Computed values

compound & space group & system & functional & remark & result \\
\hline
hexagonal Y$_{2}$Ir$_{6}$Al$_{3}$B & P$\bar{6}$m2 & - & r2SCAN meta-GGA & - & unit-cell edge length a 5.562 Å; unit-cell parameter c 7.204 Å; crystal density 12.24 g cm⁻³; mean distance to the closest neighbouring atom 2.482 Å \\
B19 MoRh & - & +2% equibiaxial strain in (100) & SevenNet-0 (machine-learned potential) & - & volume per atom 15.2 Å^3/atom \\
Au3Ga & R3 & - & r2SCAN meta-GGA & doubtful: it includes the strain energy of another functional's geometry & heat of formation -0.07 eV per atom \\
monoclinic potassium cyanide & Cc & under an applied pressure of 0.5 GPa & PET-MAD-S 1.6+D3(BJ) (machine-learned potential) & - & volume per atom 21.7 Å^3/atom \\
monoclinic YAgSe$_{2}$ & C2/m & - & DFT (PBEsol) & - & softest optical mode frequency at q = 0 (negative if unstable) 54.09 cm^-1; mean clamped-ion dielectric constant 8.682; long-wavelength index of refraction (isotropic average) 2.947 \\
cubic Pt$_{3}$Au & Pm$\bar{3}$m & - & r2SCAN meta-GGA & - & softest optical mode frequency at q = 0 (negative if unstable) 110.1 cm^-1 \\
CoPd2Ni2 & I4mm & - & HSE06 hybrid DFT & - & net magnetic moment μ 0.92 Bohr magnetons per atom \\
trigonal Ge$_{3}$Sn$_{8}$C & P3m1 & +3% (0001) biaxial strain, out-of-plane dimension fixed & AM05 & - & average DOS within approximately ±0.4 eV of the Fermi level 0.176 states/eV per atom \\
rhombohedral Pb$_{2}$SiC & R3m & - & OFR2 & - & volume per atom 21.3 Å^3/atom \\
orthorhombic TiPd$_{3}$ & Pmmn & +3% equibiaxial strain in (001) & DFT-LDA & doubtful: the average over energy may be far from the value at the Fermi level itself, and can even change the other way & average DOS within approximately ±0.2 eV of the Fermi level 0.540 states/eV per atom \\
tetragonal YIn$_{2}$AlP$_{4}$ & I4/mmm & - & PET-MAD-S 1.6 (machine-learned potential) & - & bulk modulus B 87 GPa \\
cubic MoCu$_{3}$Te$_{4}$ & P$\bar{4}$3m & - & LAK & doubtful: a missing or small moment may come from starting with too little spin, or none & average DOS within approximately ±0.2 eV of the Fermi level 0.791 states/eV per atom \\
monoclinic RbReO$_{3}$Cl & P2$_{1}$/m & - & DFT (PBEsol) & doubtful: it relaxed to a cell whose proportions differ from the given one's by over 8% & heat of formation -1.47 eV per atom \\
tetragonal AgPtAu$_{6}$ & I4/mmm & +1.5% equibiaxial strain in (110) & EAM (force field) & - & volume per atom 16.8 Å^3/atom \\
tetragonal CoPt$_{7}$Si$_{2}$ & I4/mmm & - & PBEsol+DMFT & - & maximum PM-phase persistent d-shell moment 1.834 μ_B; largest instantaneous d-electron local moment 1.995 μ_B \\
trigonal ordered Hf$_{0.8}$Zr$_{0.2}$S$_{1.8}$Te$_{0.2}$ & P3m1 & +1% equibiaxial strain in (0001) & r²SCAN+D3(BJ) & - & lattice strain perpendicular to the (0001) planes -0.433 % \\